Computed values

| formula | space group | case | method | remark | result |
|---|---|---|---|---|---|
| gas-phase dissociative electron attachment e⁻ + GeMe2I2 → GeMeI2 + CH3⁻ | - | - | CCSD(T)//ωB97X-D3(BJ) | not checked against measurements | thermodynamic threshold energy at 0 K 3.18 eV |
| Ru(0001) (clean surface) | - | reaction HfCp(NMe2)3 → Hf(C5H5)(NMe2)2* + NMe2* (HfCp(NMe2)3 = (cyclopentadienyl)tris(dimethylamido)hafnium) at a full inhibitor layer of 1,2,4-triazole (bound by triazole → C2H3N3*; 3.8 per nm²), less one molecule per cell,, 1.57 nm² periodic slab model | r²SCAN+rVV10 | an unconfirmed saddle | length of the reacting Hf–N bond in the transition-state structure 3.57 angstrom; length of the reacting N–Ru bond in the transition-state structure 2.02 angstrom |
| bare cubic TaN(100), distorted | - | C atom (bonded to 2 C and O, and to Ta of the surface) of intact adsorbed acetylacetone (enol), coverage 0.65 per nm² | RPBE ΔSCF on r²SCAN+rVV10 geometries | not checked against measurements; the thin slab distorts; the surface is metastable, as it has a lower form; the slab is probably too thin, so it may be 0.4 eV off; at best metastable, as a reacted form is lower | core-level C 1s binding-energy shift (relative to C bonded to O and 2 C in gaseous Hacac, 1.31, 1.38 and 1.49 Å from its heavy neighbours, after adding the adsorbate-free surface's work function) -3.74 eV |
| the Σ3 (0001) twin boundary in corundum Al2O3 | - | - | DFT (PBEsol) | from thin grains and few k-points, so it can be tenths of an eV off | calculated band gap 5.80 eV |
| monoclinic ZrO2 | P21/c | Be on Zr's site, charge -2, atom: O with 3 Zr at 2.06 to 2.15 Å, 2.4 Å from the defect | PBEsol ΔSCF on r²SCAN geometries | such values missed their lab check | O 1s XPS chemical shift vs. the equivalent site in the defect-free crystal -0.96 eV; O 1s core-level shift with respect to the site-averaged pristine bulk value -0.74 eV |
| bare Ir(111) following fluorine adsorption, 5.2 × 10¹⁴ cm⁻² F added | - | removal of one surface atom as IrF4(g), in-plane supercell area: 0.76 nm2 | RPBE//r²SCAN+rVV10 | not checked against measurements; an upper bound | removal energy at the easiest site found, with any ligands taken from the surface 3.61 eV |
| CH₂N* → HCN* + H* on the Si-terminated (10-11) surface of hexagonal MoSi₂ | - | - | RPBE//rev-vdW-DF2 | not checked against measurements | ΔE_rxn (species adsorbed separately) -0.08 eV |
| Ag adatom on free-standing 1L 1H-WS₂ with a V_W + 3V_S defect complex of adjacent sites, cut from the upper face | - | adatom arriving from the upper side, at its relaxed position, 77-atom periodic layer | HSE06+rVV10 on r²SCAN+rVV10 geometries | - | energy of the highest occupied state referenced to the atom-side vacuum level -5.54 eV; absolute LUMO level on the vacuum scale, atom side -4.80 eV |
| a single Ti adatom on W(110) | - | - | r²SCAN+rVV10 | this method missed its lab check on metal adatoms | adsorption energy relative to the free atom (negative = bound) -5.210 eV |
| Si0.5Ge0.5(100)-(2×1), with one H on each dimer atom | - | reaction Ge-H* + SiH2Cl2 → Ge-SiH2Cl* + HCl, 1.22 nm² cell, gas at 10 Pa | transition-state theory on rev-vdW-DF2//r²SCAN+rVV10 | this method missed its lab check on sticking probabilities; one random arrangement of the alloy; with estimated vibrations | base-10 logarithm of the unimolecular rate constant from the adsorbed state in s⁻¹ at 250 °C -2.3 |
| hexagonal Laves phase ReBe₂ | - | r2SCAN-optimized geometry | HSE06 + Boltzmann transport with a constant mean free path | the same calculation in r2SCAN missed its lab check | ordinary low-field Hall coefficient RH for B ∥ a at 295 K (negative for electrons) 0.344 ×10⁻¹⁰ m³/C; low-field ordinary RH (295 K, H ∥ c) -2.55 ×10⁻¹⁰ m³/C; direction-averaged ordinary low-field Hall coefficient RH at 295 K (negative for electrons) -0.622 ×10⁻¹⁰ m³/C |
| single titanium adatom on a bare TiN(100) surface | - | - | rev-vdW-DF2 | the same calculation in r2SCAN+rVV10 missed its lab check on barriers; the program warned about an electronic state | Ed (hopping, easiest direction) 0.228 eV |